We ran r²SCAN on an O vacancy near the interface of amorphous SiO2 on β-Ga2O3(010) (3.7 Å into the β-Ga2O3 from interface 1, at a site bonded to 3 Ga) (remark: one site in one model; shallow levels aren't counted) and found that its stable charge with the Fermi level at the VBM of β-Ga2O3 is 2 e and its stable charge with the Fermi level at the CBM of β-Ga2O3 is 0.00 e. When H_i near a-Al2O3 on β-Ga2O3(-201) (5.0 Å into the β-Ga2O3 from interface 2, bonded to 1 O at charge +1, bonded to 2 Ga at charge -1) is calculated with HISS (remark: one site in one model; shallow levels aren't counted), the stable charge with the Fermi level at the VBM of β-Ga2O3 is 1 e and the stable charge with the Fermi level at the CBM of β-Ga2O3 is -1 e.